Calculated properties

1. Rb4PtNiH4 (space group P4/mmm): GGA-PBEsol D_calc 4.540 g cm⁻³, average nearest-neighbor distance ⟨d_NN⟩ 2.137 Å, a 4.195 Å, lattice constant c 12.46 Å, avg. 1NN shell distance (Rb site) 3.105 Å